{"compound": "monoclinic ZrO2", "space_group": "P21/c", "system": "interstitial H next to interstitial O, charge 0, spin 1/2, about C1 symmetry, nucleus: Zr with 8 O at 2.06 to 2.31 Å, 2.2 Å from the atom with the most spin", "method": "DD-PBE0 on HSE06 geometries", "remark": "this charge is never the stable one", "quadrupole coupling eQVzz/h of ⁹¹Zr [MHz]": 20.2, "net spin on the atom (in its Voronoi cell) [electrons]": -0.008}
{"compound": "hafnium zirconate", "space_group": "Pc", "system": "Cu substituting for Hf, polar orthorhombic phase, Hf and Zr in alternate (001) planes, charge +2, spin 3/2, about C1 symmetry, nucleus: Zr with 7 O at 2.02 to 2.27 Å, 4.8 Å from the atom with the most spin", "method": "PBEsol on HSE06 geometries", "remark": "not checked against measurements; a lower, rearranged state exists", "quadrupole coupling eQVzz/h of ⁹¹Zr [MHz]": -37.0}